Task: estimate the r²SCAN+rVV10 result for Cs2Au2ThSe4 (cesium gold thorium selenide) [C2/m].
Answer: energy separation between the two highest valence bands 0.40 eV

Task: estimate the DFT-r2SCAN result for KErO2 (potassium erbium oxide) [R-3m].
Answer: energy separation between the two highest valence bands 0.00 eV

Task: estimate the r²SCAN+rVV10 result for AlBr2Cl [Amm2].
Answer: energy separation between the two highest valence bands 0.56 eV

Task: estimate the r²SCAN+rVV10 result for KPbSbBr6 [P-31c].
Answer: energy separation between the two highest valence bands 0.00 eV